cubic Fe13Sn3 (Pm-3m) by PBE -> net magnetic moment μ 1.78 μB per atom
WMnP2Br2 (P-6m2), on the lattice of WMoP2Br2 by PBE -> net magnetic moment μ 0.76 μB per atom
monoclinic Fe5Co2 (C2/m) by PBE -> net magnetic moment μ 2.27 μB per atom
Fe3Ga (Fm-3m), on the lattice of Fe3Si by PBE -> net magnetic moment μ 1.45 μB per atom